First-principles data

With rev-vdW-DF2, we obtain for parallel-stacked 3-layer MoS₂ with an AbA BcB AbA sequence (notation starts at the bottom, capitals mark anions, charge added by symmetric dual gating, carriers thermalized at 300 K, structure kept fixed) (remark: not checked against measurements) a fraction of free carriers localised on layer 1 from the bottom at an electron concentration of 1×10¹³ cm⁻² of 0.32, a fraction of free carriers localised on layer 2 from the bottom at an electron concentration of 1×10¹³ cm⁻² of 0.36, a fraction of free carriers localised on layer 3 from the bottom at an electron concentration of 1×10¹³ cm⁻² of 0.32, a fraction of free carriers localised on layer 1 from the bottom at an electron concentration of 3×10¹³ cm⁻² of 0.34, a fraction of free carriers localised on layer 2 from the bottom at an electron concentration of 3×10¹³ cm⁻² of 0.31 and a fraction of free carriers localised on layer 3 from the bottom at an electron concentration of 3×10¹³ cm⁻² of 0.34. With rev-vdW-DF2, we obtain for parallel-stacked 3-layer MoSe₂ with an AbA BcB AbA sequence (notation starts at the bottom, capitals mark anions, charge added by symmetric dual gating, carriers thermalized at 300 K, structure kept fixed) (remark: not checked against measurements) a fraction of free carriers localised on layer 1 from the bottom at an electron concentration of 1×10¹³ cm⁻² of 0.30, a fraction of free carriers localised on layer 2 from the bottom at an electron concentration of 1×10¹³ cm⁻² of 0.40, a fraction of free carriers localised on layer 3 from the bottom at an electron concentration of 1×10¹³ cm⁻² of 0.30, a fraction of free carriers localised on layer 1 from the bottom at an electron concentration of 3×10¹³ cm⁻² of 0.32, a fraction of free carriers localised on layer 2 from the bottom at an electron concentration of 3×10¹³ cm⁻² of 0.36 and a fraction of free carriers localised on layer 3 from the bottom at an electron concentration of 3×10¹³ cm⁻² of 0.32.